Calculated properties

## AsGaInN (space group P3m1)
DFT-LDA results
density: 6.277 g/cm³
mean distance to the nearest neighbour: 2.214 Å
lattice constant a: 3.565 Å
lattice constant c: 6.573 Å
mean distance from the N site to its 4 nearest neighbours: 2.120 Å

## ordered PbSe0.5Te0.5 (space group R-3m)
GGA-PBE results
density: 7.946 g/cm³
mean distance to the nearest neighbour: 3.157 Å
lattice constant a: 4.510 Å
lattice constant c: 22.11 Å
mean distance from the Pb site to its 6 nearest neighbours: 3.191 Å

## SeSn2Te2Zn (space group P-3m1)
GGA-PBE results
density: 6.275 g/cm³
mean distance to the nearest neighbour: 2.976 Å
lattice constant a: 4.307 Å
lattice constant c: 10.49 Å
mean distance from the Zn site to its 6 nearest neighbours: 2.933 Å

## AlP3Sc2 (space group P-6m2)
GGA-PBEsol results
density: 3.260 g/cm³
mean distance to the nearest neighbour: 2.600 Å
lattice constant a: 3.647 Å
lattice constant c: 9.279 Å
mean distance from the P site to its 6 nearest neighbours: 2.613 Å

## MoN2Ti (space group P-3m1)
GGA-PBEsol results
density: 7.422 g/cm³
mean distance to the nearest neighbour: 2.128 Å
lattice constant a: 2.833 Å
lattice constant c: 5.531 Å
mean distance from the Ti site to its 6 nearest neighbours: 2.114 Å

## B2 HgMn
GGA-PBE results
remark: not the ground state
density: 11.54 g/cm³
mean distance to the nearest neighbour: 2.879 Å
lattice constant a: 3.325 Å
mean distance from the Hg site to its 8 nearest neighbours: 2.879 Å
experimental value: a = 3.318 Å (α, CsCl type)

## ordered AlSb0.25P0.75 (space group P-43m), uniaxial strain ∥ [001]: +2%
GGA-PBEsol results
density: 2.961 g/cm³
mean distance to the nearest neighbour: 2.430 Å
shortest distance from Sb to its first shell of neighbours: 2.578 Å
longest distance from Sb to its first shell of neighbours: 2.578 Å
mean transverse strain: -0.654 %

## cubic SrRuO3 (space group Pm-3m)
GGA-PBE results
density: 6.297 g/cm³
mean distance to the nearest neighbour: 2.148 Å
lattice constant a: 3.967 Å
shortest distance from Ru to another atom: 1.983 Å
experimental value: SrRuO3 (orthorhombic perovskite, Pnma): density 6518 kg/m³

## chalcopyrite As2SnZn (space group I-42d)
GGA-PBEsol results
density: 5.525 g/cm³
mean distance to the nearest neighbour: 2.495 Å
lattice constant a: 5.846 Å
lattice constant c: 11.75 Å
mean distance from the Sn site to its 4 nearest neighbours: 2.625 Å
experimental value: density 5.53 g/cm³ (298 K, pycnometry), a = 5.851, c = 11.704 Å (chalcopyrite, 298 K)

## C2GePb (space group P3m1)
rev-vdW-DF2 results
density: 8.394 g/cm³
mean distance to the nearest neighbour: 2.056 Å
lattice constant a: 3.442 Å
lattice constant c: 5.859 Å
mean distance from the Pb site to its 3 nearest neighbours: 2.241 Å

## LuScSe3 (space group R-3c)
GGA-PBE results
density: 5.583 g/cm³
mean distance to the nearest neighbour: 2.604 Å
lattice constant a: 7.179 Å
lattice constant c: 18.27 Å
mean distance from the Se site to its 3 nearest neighbours: 2.700 Å

## fluorite-type CrH2
GGA-PBE results
remark: not the ground state
density: 5.177 g/cm³
mean distance to the nearest neighbour: 1.779 Å
lattice constant a: 4.107 Å
mean distance from the Cr site to its 8 nearest neighbours: 1.779 Å

## O2V(R)
GGA-PBEsol results
density: 4.774 g/cm³
mean distance to the nearest neighbour: 1.905 Å
lattice constant a: 4.537 Å
lattice constant c: 2.803 Å
mean distance from the V site to its 6 nearest neighbours: 1.909 Å
experimental value: density 4.65 g/cm³ (tetragonal, theoretical density), a = 4.555, c = 2.851 Å (rutile)

## BrMgN3Zr2 (space group P4/mmm)
GGA-PBEsol results
density: 5.521 g/cm³
mean distance to the nearest neighbour: 2.242 Å
lattice constant a: 3.165 Å
lattice constant c: 9.871 Å
mean distance from the Br site to its 6 nearest neighbours: 3.041 Å

## GeGa2Te4 (space group R-3m)
GGA-PBEsol results
density: 6.651 g/cm³
mean distance to the nearest neighbour: 2.772 Å
lattice constant a: 3.919 Å
lattice constant c: 40.68 Å
mean distance from the Ga site to its 6 nearest neighbours: 2.810 Å

## Nb5C6 (space group P63/mcm)
GGA-PBE results
density: 6.766 g/cm³
mean distance to the nearest neighbour: 2.208 Å
lattice constant a: 5.502 Å
lattice constant c: 10.05 Å
mean distance from the C site to its 5 nearest neighbours: 2.212 Å

## IrNi3Si8 (space group P4/mmm)
r2SCAN meta-GGA results
density: 6.069 g/cm³
mean distance to the nearest neighbour: 2.343 Å
lattice constant a: 3.868 Å
lattice constant c: 10.84 Å
mean distance from the Ir site to its 8 nearest neighbours: 2.436 Å

## Li2MnCl4 (space group Cmmm)
GGA-PBEsol results
density: 2.612 g/cm³
mean distance to the nearest neighbour: 2.511 Å
lattice constant a: 7.221 Å
lattice constant b: 10.27 Å
lattice constant c: 3.610 Å
mean distance from the Mn site to its 6 nearest neighbours: 2.497 Å

## Na6Sb2Zn (space group C2/m)
GGA-PBEsol results
density: 2.995 g/cm³
mean distance to the nearest neighbour: 2.996 Å
lattice constant a: 9.171 Å
lattice constant b: 5.309 Å
lattice constant c: 10.62 Å
β of the conventional cell: 106.7 °

## ordered NaO3Br0.5Cl0.5 (space group Cm)
GGA-PBEsol results
density: 2.650 g/cm³
mean distance to the nearest neighbour: 1.744 Å
lattice constant a: 6.218 Å
lattice constant b: 5.975 Å
lattice constant c: 9.076 Å
β of the conventional cell: 107.0 °

## AgBa2Sb (space group Fm-3m), (110) in-plane biaxial strain of -1%
GGA-PBE results
density: 5.832 g/cm³
mean distance to the nearest neighbour: 3.578 Å
shortest distance from Sb to its first shell of neighbours: 3.583 Å
longest distance from Sb to its first shell of neighbours: 3.616 Å
strain normal to the (110) plane: 0.674 %

## SnReS3Se (space group P3m1)
PBE+D3(BJ) results
density: 6.546 g/cm³
mean distance to the nearest neighbour: 2.521 Å
lattice constant a: 3.444 Å
lattice constant c: 11.85 Å
mean distance from the Sn site to its 6 nearest neighbours: 2.633 Å

## C2CrHf3N2 (space group P4mm)
GGA-PBE results
density: 11.42 g/cm³
mean distance to the nearest neighbour: 2.168 Å
lattice constant a: 3.218 Å
lattice constant c: 8.975 Å
mean distance from the Cr site to its 6 nearest neighbours: 2.234 Å

## ordered InP0.25As0.25Sb0.5 (space group R3m)
GGA-PBE results
density: 5.219 g/cm³
mean distance to the nearest neighbour: 2.706 Å
lattice constant a: 4.494 Å
lattice constant c: 44.12 Å
mean distance from the In site to its 4 nearest neighbours: 2.757 Å

## AgCoCu2 (space group R3m)
GGA-PBEsol results
density: 9.679 g/cm³
mean distance to the nearest neighbour: 2.525 Å
lattice constant a: 2.619 Å
lattice constant c: 25.47 Å
mean distance from the Co site to its 12 nearest neighbours: 2.610 Å

## AgGaSeTe (space group Fmmm)
GGA-PBE results
density: 6.423 g/cm³
mean distance to the nearest neighbour: 2.676 Å
lattice constant a: 6.458 Å
lattice constant b: 10.10 Å
lattice constant c: 12.18 Å
mean distance from the Ag site to its 10 nearest neighbours: 3.302 Å

## GaSb2Tl (space group P4/mmm)
GGA-PBEsol results
density: 8.335 g/cm³
mean distance to the nearest neighbour: 3.213 Å
lattice constant a: 4.544 Å
lattice constant c: 4.995 Å
mean distance from the Sb site to its 12 nearest neighbours: 3.322 Å

## Nb2P3Ta (space group I4/mmm)
GGA-PBEsol results
density: 8.029 g/cm³
mean distance to the nearest neighbour: 2.479 Å
lattice constant a: 3.547 Å
lattice constant c: 15.11 Å
mean distance from the P site to its 6 nearest neighbours: 2.513 Å

## CaSrHfZrO6 (space group F-43m)
GGA-PBEsol results
density: 5.936 g/cm³
mean distance to the nearest neighbour: 2.217 Å
lattice constant a: 8.204 Å
mean distance from the Ca site to its 12 nearest neighbours: 2.900 Å

## NiPtGeSi (space group Pmn21)
r2SCAN meta-GGA results
density: 10.29 g/cm³
mean distance to the nearest neighbour: 2.370 Å
lattice constant a: 3.537 Å
lattice constant b: 5.458 Å
lattice constant c: 5.927 Å
mean distance from the Ni site to its 10 nearest neighbours: 2.623 Å

## ordered Ge0.25Sn0.75 (space group P-4m2)
GGA-PBE results
density: 5.339 g/cm³
mean distance to the nearest neighbour: 2.759 Å
lattice constant a: 4.549 Å
lattice constant c: 6.444 Å
mean distance from the Sn site to its 4 nearest neighbours: 2.808 Å

## Hf2MnNi (space group P4/mmm)
GGA-PBEsol results
density: 12.84 g/cm³
mean distance to the nearest neighbour: 2.693 Å
lattice constant a: 3.136 Å
lattice constant c: 6.192 Å
mean distance from the Mn site to its 8 nearest neighbours: 2.682 Å